Formula & Space group & Case & Theory & Remark & Isotropic ²⁹Si hyperfine coupling a [MHz] & Axial ²⁹Si hyperfine coupling b (A∥ = a + 2b) [MHz] \\
\hline
Si & - & Fe interstitial defect, charge +1, spin 3/2, about C3v symmetry, nucleus: Si with 4 Si at 2.35 to 2.39 Å and 1 Fe at 2.78 Å, 2.78 Å from the atom with the most spin, mean of 3 alike & PBEsol on HSE06 geometries & the isotropic part lacks core polarization & -4.67 & 0.75 \\
4H-SiC & P6$_{3}$mc, no. 186 & Co interstitial defect, 4H polytype, charge 0, spin 1/2, about Cs symmetry, nucleus: Si with 4 C at 1.81 to 1.89 Å, 3.79 Å from the atom with the most spin & HSE & this charge is never the stable one; the isotropic part lacks core polarization & -24.5 & -2.20 \\
β-Si3N4 & P63/m & C on N's site next to interstitial H, charge -1, spin 1/2, on the N site with 3 Si at a mean 1.74 Å, about Cs symmetry, nucleus: Si with 4 N at 1.70 to 1.73 Å, 3.12 Å from the atom with the most spin & HSE & this charge is never the stable one; the isotropic part lacks core polarization & -126 & -6.06 \\
low quartz (SiO$_{2}$) & - & Si-site Pb, charge +1, spin 1/2, about C1 symmetry, nucleus: Si with 4 O at 1.60 to 1.64 Å, 3.79 Å from the atom with the most spin & HSE & HSE06, which gave the structure, may spread the hole too far; the isotropic part lacks core polarization & 3.50 & -0.39 \\